Calculated properties

Crystal	Theory	Breakdown voltage [V]	E_max at breakdown [MV/cm]
10-µm 4H-BN drift region doped at 5×10^16 cm^-3	PBE bands corrected to HSE06 with PBE electron-phonon scattering, in energy-diffusion and device equations	1760	6.84